Simulation summary

According to SCAN, NiAs-type CrSb (No. 194) has a density of electronic states g(E) within roughly 0.2 eV on either side of the Fermi level of 0.426 states/eV per atom, a mean Fermi speed of 5.134 10⁵ m/s, a spin polarization P close to the Fermi level of 54.65 % and a highest spin magnetic moment among all atomic sites of 3.166 μB. In the lab, it shows an ordered moment of 2.7 μB (hexagonal, for Cr, neutron diffraction).

According to LDA, fcc Zn has a density of electronic states g(E) within roughly 0.2 eV on either side of the Fermi level of 0.320 states/eV per atom.

At the r²SCAN level, CrSi2 (No. 225) shows a density of electronic states g(E) within roughly 0.2 eV on either side of the Fermi level of 0.381 states/eV per atom, a mean Fermi speed of 7.396 10⁵ m/s, a spin polarization P close to the Fermi level of -3.24 %, a highest spin magnetic moment among all atomic sites of 3.138 μB and a relative energy vs. the P6422 polymorph of 396.2 meV atom⁻¹.

According to rev-vdW-DF2, MoSn2Se6 (No. 12) (constrained to the MoSn2S6 lattice) has a density of electronic states g(E) within roughly 0.2 eV on either side of the Fermi level of 0.499 states/eV per atom, a spin polarization P close to the Fermi level of 12.06 % and a highest spin magnetic moment among all atomic sites of 0.356 μB.

At the LAK level, D019 Ti3Ga (No. 194) (remark: doubtful) shows a density of electronic states g(E) within roughly 0.2 eV on either side of the Fermi level of 0.614 states/eV per atom.

At the vdW-DF-cx level, YPd2Si2 (No. 139) shows a density of electronic states g(E) within roughly 0.2 eV on either side of the Fermi level of 0.492 states/eV per atom.

According to optB88-vdW, Nb4VC5 (No. 166) has a density of electronic states g(E) within roughly 0.2 eV on either side of the Fermi level of 0.430 states/eV per atom.

At the PBEsol level, L21 Co2MnGa shows a density of electronic states g(E) within roughly 0.2 eV on either side of the Fermi level of 0.544 states/eV per atom, a mean Fermi speed of 1.933 10⁵ m/s, a spin polarization P close to the Fermi level of 76.37 %, a Hill-averaged shear modulus G_H of 95.56 GPa, a VRH-averaged elastic modulus E of 250.4 GPa and a C11 of 277.4 GPa.

According to r²SCAN, TlCrS2 (No. 160) has a density of electronic states g(E) within roughly 0.2 eV on either side of the Fermi level of 0.245 states/eV per atom, a mean Fermi speed of 2.236 10⁵ m/s, a spin polarization P close to the Fermi level of 51.77 % and a highest spin magnetic moment among all atomic sites of 2.805 μB.

According to PBEsol, HfZrCN (P2/m) (-1.5% uniaxial strain along [001]) has a density of electronic states g(E) within roughly 0.2 eV on either side of the Fermi level of 0.250 states/eV per atom, an energy relative to the unstrained structure of 4.045 meV atom⁻¹ and a uniaxial normal stress (compression negative) of -6.759 GPa.

At the r²SCAN level, CaAl2Ge2 (No. 164) shows a density of electronic states g(E) within roughly 0.2 eV on either side of the Fermi level of 0.065 states/eV per atom.

At the r²SCAN level, Co4C2AsCl (No. 187) (pressurized to 4 GPa) shows a density of electronic states g(E) within roughly 0.2 eV on either side of the Fermi level of 0.385 states/eV per atom.